compound, symmetry, case, measured, method, remark, surface formation energy [J/m^2]
O4SiSn(010) surface, Cmmm, 6.4 Å thick, -, DFT-PBEsol, -, 1.1
PdSiTi4(11-20) surface, P-6m2, 4.5 Å thick, -, DFT-PBEsol, doubtful: it includes the strain energy of another functional's geometry, 2.0
AsNbPTa(010) surface, Imm2, 8.5 Å thick, -, DFT-PBEsol, -, 2.8
Ge3NbSi3Ta2(001) surface, C2, 13.4 Å thick, -, MACE-MPA-0 (machine-learned potential), -, 1.6
Al2O3(11-20) surface, R-3, 9.6 Å thick, Al2O3 (phase not stated): mean surface energy 0.905 J/m² (face), SevenNet-l3i5 (machine-learned potential), -, 1.6
rutile O2V(001) surface, -, 7.0 Å thick, -, vdW-DF-cx, doubtful: it includes the strain energy of another functional's geometry, 1.7
NiO(110) surface, Fm-3m, 8.7 Å thick, -, DFT-PBEsol, not the ground state; doubtful, 1.1
CdZnSe2, Cm, "(010) surface, 10.3 Å film", -, DFT (LDA), doubtful: it includes the strain energy of another functional's geometry, 0.5
AsCaSbZn2(11-20) surface, P3m1, 8.5 Å thick, -, DFT-r2SCAN, doubtful: it includes the strain energy of another functional's geometry, 0.6
Al2AsP(11-20) surface, R3m, 9.9 Å thick, -, DFT-r2SCAN, doubtful: it includes the strain energy of another functional's geometry, 0.9
Pb2Si3C5, C2, "(100) surface, 15.0 Å film", -, DFT (LDA), doubtful: it includes the strain energy of another functional's geometry, 1.8
NiAs-type STi(10-10) surface, -, 13.8 Å thick, -, DFT (LDA), -, 1.5
IrMn, P4/mmm, "(110) surface, 9.2 Å film", -, DFT (LDA), doubtful, 3.7
CGe3(11-20) surface, P3m1, 3.6 Å thick, -, optB88-vdW, doubtful: it includes the strain energy of another functional's geometry, 0.5
NiRuTa4(100) surface, I422, 6.3 Å thick, -, MACE-MPA-0 (machine-learned potential), -, 2.5
face-centered cubic Au(111) surface, -, 7.1 Å thick, Au (Fm-3m): mean surface energy 1.39 J/m² (polycrystal), DFT-r2SCAN, -, 0.9